According to HISS, a N3≡Ga• dangling bond near the Al2SiO5/GaN(0001) interface (0.9 Å into the GaN from interface 1, the Ga face, (0001), of GaN against Al2SiO5, total charge 0, reaction: among the atoms of Ga• + H2, a step that breaks H-H and forms Ga-H) (remark: one path at one site in one model; a more direct path may be much lower; not checked against measurements) has an energy of the transition state relative to the neutral dangling bond alone and H2 in the gas of 1.65 eV.